Computed values

formula, case, method, remark, "surface reaction energy ΔE, each adsorbate in its own cell [eV]"
reaction Rh(acac)(CO)* → Rh(acac)* + CO* on Rh(100), acac: acetylacetonate, r²SCAN+rVV10//rev-vdW-DF2, this method puts whole depositions too far uphill, 0.16